Computed values

## (101) Ga₂Al₂GeSb₂Te surface (space group P2₁2₁2, #18)
r2SCAN+rVV10 results
surface energy σ: 0.74 J/m2